Simulation summary

## SiH3Cl adsorbed on Ru/Si-terminated CsCl-type RuSi(110) precovered with 3.1 PF3 per nm², 0.97 nm² cell
r2SCAN+rVV10//rev-vdW-DF2 results
remark: the same calculation in rev-vdW-DF2 missed its lab check on clean surfaces; it may split as it lands; an adsorbed state may be short-lived
ΔE_ads relative to the clean surface (positive = weaker adsorption): 0.42 eV

## HCOOH on Cl/Ir(111) at an Cl precoverage of 7.8 atoms/nm², 1.03 nm² cell
RPBE//rev-vdW-DF2 results
remark: the same calculation in rev-vdW-DF2 missed its lab check on clean surfaces; the search may have missed a lower arrangement of the layer; it binds differently on the clean surface
ΔE_ads relative to the clean surface (positive = weaker adsorption): 0.11 eV

## Si2H6 on Co/Si-terminated CoSi(100) with 8.5 preadsorbed Cl atoms/nm², 1.17 nm² cell
optB88-vdW//rev-vdW-DF2 results
remark: the same calculation in rev-vdW-DF2 missed its lab check on clean surfaces; the surface itself rearranges; it may split as it lands; an adsorbed state may be short-lived; it binds differently on the clean surface
ΔE_ads relative to the clean surface (positive = weaker adsorption): 1.65 eV

## MoO2(acac)2 adsorbed on Mo(110) precovered with 1.7 acac per nm², 1.75 nm² cell, acac: acetylacetonate
RPBE//rev-vdW-DF2 results
remark: the same calculation in rev-vdW-DF2 missed its lab check on clean surfaces; an adsorbed state may be short-lived; the search may have missed a lower arrangement of the layer
ΔE_ads relative to the clean surface (positive = weaker adsorption): 1.54 eV